First-principles data

Compound  Symmetry  Method  Largest local moment [μ_B]  Magnetization [T]  Absolute DOS spin polarization at E$_F$ [%]  min(E$_{non}$-FM) − E$_{FM}$ [meV per magnetic atom]
hexagonal intermetallic Ti$_5$Ga$_3$  No. 193  r2SCAN  0.47  0.16  44  8